First-principles data

## Ti→Al substitution (Ti in place of Al) at the Σ3 (111)[1$\bar{1}$0] symmetric tilt GB in CsCl-structure NiAl, 0.57 nm² per solute atom
PBEsol results
remark: not checked against measurements
Rice-Wang embrittlement energy per solute atom, signed negative for embrittlers and positive for cohesion enhancers, solute at its lowest-energy site on either fracture surface: -0.05 eV

## Ta at the Mo(110)/Si-terminated 3C-SiC(111) coincidence interface, solute coverage 1 atom per 0.84 nm², 6:5 coincidence cell, 19.5° rotation, SiC strained 2.3% and 0.2%
r²SCAN results
remark: this method missed its lab check; an idealized interface, with no sites tried inside the SiC; includes a transfer of charge that parted faces wouldn't have
change in ideal work of separation per segregant atom, Rice-Wang thermodynamic model, segregant on the SiC fracture surface (negative if embrittling): 2.87 eV
solute effect on work of separation, ΔW$_{sep}$ per unit area, solute on the SiC cleavage surface: 0.55 J/m²

## Ru at the Cu/TaN coincidence phase boundary, (111) plane of Cu against the N-terminated (0001) plane of WC-type TaN, solute coverage 1 atom per 0.66 nm², 4:3 coincidence cell, 30° rotation, TaN strained -0.6% and -0.6%
RPBE results
remark: the same calculation in r2SCAN missed its lab check; an idealized interface, with no sites tried inside the TaN; the fracture surfaces are metastable
change in ideal work of separation per segregant atom, Rice-Wang thermodynamic model, segregant on the TaN fracture surface (negative if embrittling): 0.30 eV

## C at the coincidence interface of Ir(111) with two sheets of graphene, area per solute 0.83 nm², commensurate at 13:16 surface cells, twist angle of 13.9°, in-plane strains of -0.5% and -0.5% in the graphene
r2SCAN+rVV10 results
remark: the same calculation in r2SCAN missed its lab check; an idealized interface, with no sites tried inside the graphene; may not be fully relaxed
Rice-Wang change in cleavage work per impurity atom (negative when embrittling), impurity left on the Ir side of the cleaved interface: -0.18 eV
areal change in interface separation energy caused by the solute, solute left on the Ir surface: -0.03 J/m²

## Si-terminated CoSi$_2$(111)/Ru(0001) coincidence interface containing interstitial F, solute coverage 1 atom per 0.86 nm², 7:13 coincidence cell, 5.2° rotation, Ru strained 2% and 2%
PBEsol results
remark: the same calculation in r2SCAN missed its lab check; an idealized interface, with no sites tried inside the Ru; the conductor would break within itself first
Rice-Wang change in cleavage work per impurity atom (negative when embrittling), impurity left on the Ru side of the cleaved interface: -2.58 eV

## N impurity at the bcc Mo Σ7 (321)[$\bar{1}$11] symmetric tilt GB, 0.93 nm² per solute atom
PBEsol results
remark: only its sign in r2SCAN was checked against measurements
Rice-Wang embrittlement energy per solute atom, signed negative for embrittlers and positive for cohesion enhancers, solute at its lowest-energy site on either fracture surface: -0.48 eV

## Cd solute at the Σ9(221)[1$\bar{1}$0] STGB in fcc Al, 0.96 nm² per solute atom
r²SCAN results
remark: only its sign was checked against measurements
change in Griffith work of interfacial separation per solute atom (Rice-Wang, negative if embrittling), solute kept at the site where cleavage finds it: -0.38 eV
change in the Griffith work of interfacial separation due to the solute (solute left at the site where cleavage finds it): -0.06 J/m²

## interstitial B at the coincidence interface of Al-terminated θ-CuAl2(001) with O-terminated α-quartz SiO2(0001), solute coverage 1 atom per 1.08 nm², 3:5 coincidence cell, 15° rotation, SiO$_2$ strained 3.5% and -0.4%
RPBE results
remark: the same calculation in r2SCAN missed its lab check; an idealized interface, with no sites tried inside the SiO2; the partner has distorted; the conductor would break within itself first; the fracture surfaces are metastable; the bare oxygen-rich face may have a lower form
change in ideal work of separation per segregant atom, Rice-Wang thermodynamic model, segregant on the CuAl$_2$ fracture surface (negative if embrittling): 0.51 eV

## N solute atom in the [001]-tilt Σ5 (210) symmetric grain boundary of bcc W, 0.90 nm² per solute atom
r²SCAN results
remark: only its sign was checked against measurements
Rice-Wang embrittlement energy per solute atom, signed negative for embrittlers and positive for cohesion enhancers, solute at its lowest-energy site on either fracture surface: -1.19 eV
work of separation with solute minus that without, per area (solute at the most stable site of either fracture surface): -0.21 J/m²

## interstitial C at the coincidence interface of Al3Sc(111) with two sheets of graphene, area per solute 0.87 nm², commensurate at 3:16 surface cells, twist angle of 30°, in-plane strains of 1.8% and 1.8% in the graphene
rev-vdW-DF2 results
remark: the same calculation in r2SCAN missed its lab check; an idealized interface, with no sites tried inside the graphene
change in ideal work of separation per segregant atom, Rice-Wang thermodynamic model, segregant on the Al$_3$Sc fracture surface (negative if embrittling): 0.01 eV

## interstitial C in the coincidence interface between Ta-terminated WC-type TaN(0001) and Si-terminated CoSi$_2$(111), solute coverage 1 atom per 0.86 nm², 7:12 coincidence cell, 10.9° rotation, TaN strained -2.2% and -2.2%
RPBE results
remark: the same calculation in r2SCAN missed its lab check; an idealized interface, with no sites tried inside the TaN; the conductor would break within itself first
change in ideal work of separation per segregant atom, Rice-Wang thermodynamic model, segregant on the CoSi$_2$ fracture surface (negative if embrittling): 1.10 eV

## Si-site B at the symmetric tilt grain boundary with (114) boundary plane and [1$\bar{1}$0] tilt axis in C11b WSi$_2$, 0.82 nm² per solute atom
r²SCAN results
remark: not checked against measurements
change in Griffith work of interfacial separation per solute atom (Rice-Wang, negative if embrittling), solute kept at the site where cleavage finds it: 0.43 eV
change in the Griffith work of interfacial separation due to the solute (solute left at the site where cleavage finds it): 0.08 J/m²
surface binding energy of the solute with respect to a substitutional site in bulk WSi$_2$, solute left in place on cleavage, negative for binding: -0.82 eV

## tin at the (10$\bar{1}$2)[1$\bar{2}$10] symmetric tilt grain boundary in hcp ruthenium, 0.69 nm² per solute atom
r²SCAN results
remark: only its sign was checked against measurements
change in Griffith work of interfacial separation per solute atom (Rice-Wang, negative if embrittling), solute kept at the site where cleavage finds it: -0.95 eV
change in the Griffith work of interfacial separation due to the solute (solute left at the site where cleavage finds it): -0.22 J/m²

## H at the Σ13 (320)[001] symmetric tilt grain boundary in fcc Cu, one solute atom per 0.69 nm²
RPBE results
remark: only its sign in r2SCAN was checked against measurements
change in Griffith work of interfacial separation per solute atom (Rice-Wang, negative if embrittling), solute kept at the site where cleavage finds it: -0.32 eV

## interstitial N at the coincidence interface of tetragonal MoSi2(110) with Ta-terminated WC-type TaN(0001), one solute atom per 0.71 nm², matched at 4:9 surface cells, rotated by 0.1°, TaN strained by 2.8% and 2.5%
RPBE results
remark: the same calculation in r2SCAN missed its lab check; an idealized interface, with no sites tried inside the TaN; the conductor would break within itself first
change in ideal work of separation per segregant atom, Rice-Wang thermodynamic model, segregant on the MoSi$_2$ fracture surface (negative if embrittling): -0.20 eV

## Al substituting for Ti at the coincidence interface of C54 TiSi2(001) with two sheets of graphene, one solute atom per 0.59 nm², matched at 1:4 surface cells, rotated by 0.1°, graphene strained by -2.8% and -3.4%, with a the shortest axis and c the longest
r2SCAN+rVV10 results
remark: the same calculation in r2SCAN missed its lab check; an idealized interface, with no sites tried inside the graphene
change in ideal work of separation per segregant atom, Rice-Wang thermodynamic model, segregant on the TiSi$_2$ fracture surface (negative if embrittling): -0.69 eV
solute effect on work of separation, ΔW$_{sep}$ per unit area, solute on the TiSi$_2$ cleavage surface: -0.19 J/m²

## interstitial H atom at the coincidence interface formed by the NiAl(110) and Ru(0001) surfaces, solute coverage 1 atom per 0.93 nm², 8:15 coincidence cell, 30° rotation, Ru strained -0.2% and -2.2%
r²SCAN results
remark: this method missed its lab check; an idealized interface, with no sites tried inside the Ru; the conductor would break within itself first
Rice-Wang change in cleavage work per impurity atom (negative when embrittling), impurity left on the Ru side of the cleaved interface: -0.76 eV
areal change in interface separation energy caused by the solute, solute left on the Ru surface: -0.13 J/m²

## Si→Rh substitution (Si in place of Rh) at the Σ3 (111)[1$\bar{1}$0] symmetric tilt GB in CsCl-structure RhAl, 0.61 nm² per solute atom
PBEsol results
remark: not checked against measurements; the fracture surfaces are metastable
Rice-Wang embrittlement energy per solute atom, signed negative for embrittlers and positive for cohesion enhancers, solute at its lowest-energy site on either fracture surface: -1.16 eV

## interstitial F at the coincidence interface of NiAl(110) with O-terminated α-quartz SiO2(0001), one solute atom per 1.74 nm², matched at 15:8 surface cells, rotated by 30°, SiO2 strained by 2.9% and 0.8%
PBEsol results
remark: the same calculation in r2SCAN missed its lab check; an idealized interface, with no sites tried inside the SiO2; the partner has distorted; the fracture surfaces are metastable; the conductor would break within itself first; the bare oxygen-rich face may have a lower form
change in ideal work of separation per segregant atom, Rice-Wang thermodynamic model, segregant on the NiAl fracture surface (negative if embrittling): -1.42 eV

## H interstitial at the coincidence-site-lattice interface between NiAl(110) and Si-terminated 3C-SiC(111), solute coverage 1 atom per 1.16 nm², 10:14 coincidence cell, 10.9° rotation, SiC strained 1.4% and -0.6%
RPBE results
remark: the same calculation in r2SCAN missed its lab check; an idealized interface, with no sites tried inside the SiC; includes a transfer of charge that parted faces wouldn't have
change in ideal work of separation per segregant atom, Rice-Wang thermodynamic model, segregant on the SiC fracture surface (negative if embrittling): -1.68 eV

## Al substituting for Mo at the (114)[1-10] symmetric tilt grain boundary in C11b MoSi2, one solute atom per 0.81 nm²
RPBE results
remark: not checked against measurements; the fracture surfaces are metastable
Rice-Wang embrittlement energy per solute atom, signed negative for embrittlers and positive for cohesion enhancers, solute at its lowest-energy site on either fracture surface: -2.00 eV

## Ni on the Si site at the (011) twin boundary in C54 TiSi$_2$, 1 solute atom per 1.13 nm², axes chosen with a < b < c
RPBE results
remark: not checked against measurements; the fracture surfaces are metastable
Rice-Wang embrittlement energy per solute atom, signed negative for embrittlers and positive for cohesion enhancers, solute at its lowest-energy site on either fracture surface: -0.61 eV

## Al at the coincidence interface of Rh(111) with Al-terminated α-Al2O3(0001), one solute atom per 0.75 nm², matched at 3:1 surface cells, rotated by 30°, Al2O3 strained by -2.2% and -2.2%
PBEsol results
remark: the same calculation in r2SCAN missed its lab check; an idealized interface, with no sites tried inside the Al2O3; the cell's two interfaces act on each other across the thin layer
Rice-Wang change in cleavage work per impurity atom (negative when embrittling), impurity left on the Rh side of the cleaved interface: 0.09 eV

## sulfur substituted for aluminum at the (112)[1$\bar{1}$0] symmetrical tilt grain boundary in theta-CuAl$_2$, 0.83 nm² per solute atom
PBEsol results
remark: not checked against measurements; the fracture surfaces are metastable
Rice-Wang embrittlement energy per solute atom, signed negative for embrittlers and positive for cohesion enhancers, solute at its lowest-energy site on either fracture surface: -1.63 eV

## Nb at the coincidence interface of Mo(110) with N-terminated wurtzite AlN(000-1), one solute atom per 0.84 nm², matched at 6:5 surface cells, rotated by 19.5°, AlN strained by 1.4% and -0.6%
r²SCAN results
remark: this method missed its lab check; an idealized interface, with no sites tried inside the AlN; includes a transfer of charge that parted faces wouldn't have
change in ideal work of separation per segregant atom, Rice-Wang thermodynamic model, segregant on the AlN fracture surface (negative if embrittling): -3.06 eV
solute effect on work of separation, ΔW$_{sep}$ per unit area, solute on the AlN cleavage surface: -0.58 J/m²

## hydrogen at the Σ7 (321)[$\bar{1}$11] symmetric tilt grain boundary in fcc rhodium, 0.81 nm² per solute atom
RPBE results
remark: only its sign in r2SCAN was checked against measurements
Rice-Wang embrittlement energy per solute atom, signed negative for embrittlers and positive for cohesion enhancers, solute at its lowest-energy site on either fracture surface: -0.61 eV

## F at the Ir/TaN coincidence phase boundary, (111) plane of Ir against the Ta-terminated (0001) plane of WC-type TaN, solute coverage 1 atom per 1.02 nm², 16:13 coincidence cell, 13.9° rotation, TaN strained 2.7% and 2.7%
r²SCAN results
remark: this method missed its lab check; an idealized interface, with no sites tried inside the TaN; the host has moments that may be an artifact; the conductor would break within itself first
change in ideal work of separation per segregant atom, Rice-Wang thermodynamic model, segregant on the TaN fracture surface (negative if embrittling): -2.81 eV
solute effect on work of separation, ΔW$_{sep}$ per unit area, solute on the TaN cleavage surface: -0.44 J/m²

## Cl substituting for Al at the coincidence interface of Al-terminated θ-CuAl2(001) with two sheets of graphene, area per solute 1.08 nm², commensurate at 3:20 surface cells, twist angle of 15°, in-plane strains of 3.5% and -0.4% in the graphene
RPBE+D4 results
remark: the same calculation in r2SCAN missed its lab check; an idealized interface, with no sites tried inside the graphene
change in ideal work of separation per segregant atom, Rice-Wang thermodynamic model, segregant on the CuAl$_2$ fracture surface (negative if embrittling): -0.80 eV

## interstitial C at the metastable form of the coincidence interface of Si-terminated NiSi2(111) with O-terminated α-quartz SiO2(0001), one solute atom per 0.88 nm², matched at 7:4 surface cells, rotated by 19.1°, SiO2 strained by 2.4% and 2.4%
r²SCAN results
remark: this method missed its lab check; an idealized interface, with no sites tried inside the SiO2; the partner has distorted; the clean interface may be only metastable; the conductor would break within itself first; the fracture surfaces are metastable; the bare oxygen-rich face may have a lower form
change in ideal work of separation per segregant atom, Rice-Wang thermodynamic model, segregant on the NiSi$_2$ fracture surface (negative if embrittling): -0.31 eV
solute effect on work of separation, ΔW$_{sep}$ per unit area, solute on the NiSi$_2$ cleavage surface: -0.06 J/m²

## substitutional Cl on Co sites at the CoSi(001)/TiN(111) interface (B20 CoSi, N-terminated TiN), solute coverage 1 atom per 1.15 nm², 6:15 coincidence cell, 0° rotation, TiN strained 1.5% and -2.4%
r²SCAN results
remark: this method missed its lab check; an idealized interface, with no sites tried inside the TiN; may not be fully relaxed; the host has moments that may be an artifact; the interface was relaxed in a higher electronic state
change in ideal work of separation per segregant atom, Rice-Wang thermodynamic model, segregant on the CoSi fracture surface (negative if embrittling): -3.38 eV
solute effect on work of separation, ΔW$_{sep}$ per unit area, solute on the CoSi cleavage surface: -0.47 J/m²

## interfacial Cu in the Mo(110)/N-TiN(111) coincidence interface (N-terminated TiN), solute coverage 1 atom per 0.98 nm², 14:13 coincidence cell, 0.8° rotation, TiN strained 0.2% and -2.7%
PBEsol results
remark: the same calculation in r2SCAN missed its lab check; an idealized interface, with no sites tried inside the TiN; the fracture surfaces are metastable
Rice-Wang change in cleavage work per impurity atom (negative when embrittling), impurity left on the Mo side of the cleaved interface: -1.08 eV

## S at the coincidence interface of Cu(111) with β-Si3N4(0001), one solute atom per 0.50 nm², matched at 9:1 surface cells, rotated by 0°, Si3N4 strained by -0.3% and -0.3%
PBEsol results
remark: the same calculation in r2SCAN missed its lab check; an idealized interface, with no sites tried inside the Si3N4; the conductor would break within itself first; the fracture surfaces are metastable; includes a transfer of charge that parted faces wouldn't have
change in ideal work of separation per segregant atom, Rice-Wang thermodynamic model, segregant on the Si$_3$N$_4$ fracture surface (negative if embrittling): -0.77 eV